Calculated properties

## baddeleyite-type titanium dioxide, V(O), 4e site at (0.44, 0.18, 0.65), most favorable growth conditions for the defect
r²SCAN with HSE06 band edges results
remark: further charges may be stable
formation energy ΔE_f with the Fermi level at the center of the bandgap: -0.45 eV